short-circuited Rh(111)/Hf$_{0.5}$Zr$_{0.5}$O$_{2}$(111)/Rh(111) capacitor with the film in the ferroelectric Pca2_1 phase, 6 cation planes thick, ordered alloy, fcc Rh strained to fit the film, abrupt single-domain model, polarization counted from cubic fluorite, with 1 O removed for each outermost cation at its top interface, polarized toward the top interface, at the interface that the polarization points away from / r²SCAN+rVV10 (remark: not checked against measurements) / areal density of O(film)–Rh(electrode) contacts 11.0 per nm² / smallest interatomic separation between film-side O and electrode-side Rh 1.98 Å / mean separation of film O and electrode Rh atoms in contact across the interface 2.19 Å / areal density of Zr(film)–Rh(electrode) contacts 17.7 per nm² / smallest interatomic separation between film-side Zr and electrode-side Rh 2.86 Å / mean separation of film Zr and electrode Rh atoms in contact across the interface 3.41 Å